DFT results

Compound; Space group; System; Method; Remark; Result
Pd6GeSi2; #189; -; r²SCAN+rVV10; -; near-Fermi-level density of states (DOS, window half-width ≈ 0.2 eV) 0.225 states/eV per atom
Sb2S3; C2/m; sheet, 1 layer; PBE+D3(BJ); -; formation enthalpy -0.29 eV/atom
In4Al3GaS3Se5; Pm; -; PET-OMAD-S+D3(BJ) (machine-learned potential); -; bulk elastic modulus 36 GPa
GaAlBi2; P3m1; (11-20) surface, 8.9 Å film; PBE+D3; -; electron affinity (EA) 3.79 eV
Ru3Pt (100) surface; #44; t_film = 4.1 Å; r2SCAN; -; "mean NN distance 2.467 Å; film thickness measured between the outermost atomic centers 2.875 Å; shortest interatomic contact 2.366 Å"
ScGaN2; #166; Ca replacing Sc (CaSc), Ca doping level: 25%; PBEsol; -; "unit cell dimension a 3.137 Å; c-axis length 14.87 Å; mean distance between the dopant and its 6 nearest neighbours 2.291 Å; volume change per atom 2.903 %"
VMnN; #109; -; LDA; -; total magnetic moment per atom 0.33 Bohr magnetons per atom
ScTaO4; I-4m2; (100) surface, 5.9 Å film; r2SCAN; -; surface formation energy 1.12 J/m²
KO4Br; #88; Ba replacing K (BaK), 1-in-4 replacement; PBEsol; -; "c-axis length 13.05 Å; mean distance between the dopant and its 8 nearest neighbours 2.776 Å; volume change per atom 0.028 %"
GaAlN2; #156; biaxially strained by +1.6% in the (0001) plane; WC; -; "calculated largest gap near E_F 2.695 eV; calculated HOMO-LUMO gap 2.695 eV"
kieserite-type MgH2SeO5; C2/c; neutral Se-on-Mg antisite, 36-atom cell; PBE; -; "mean outward NN displacement Δr around the defect 0.296 Å; maximum host-atom displacement 0.865 Å"
W2S3Se; #156; neutral O interstitial (O_i), 24-atom simulation cell; HSE06; -; "calculated largest gap near E_F 1.245 eV; calculated HOMO-LUMO gap 1.245 eV"
RuNiGe4 (11-20) surface; #166; t_film = 4.1 Å; PBE; -; work function φ 4.29 eV
orthorhombic SrRuO3 (001) surface; -; t_film = 11.2 Å; MACE-MPA-0 (machine-learned potential); -; surface formation energy 1.14 J/m²
MnZn; #221; neutral Mn antisite on the Zn site (MnZn), 32-atom simulation cell, Mn-rich chemical potentials; r2SCAN; doubtful: it includes the strain energy of another functional's geometry; ΔE_f 0.36 eV
2H-MoSe2; -; Re replacing Mo (ReMo), 1-in-8 replacement; PBEsol; doubtful; "total spin moment per cell 0.130 μB; largest local magnetic moment (spin contribution) 0.059 μB"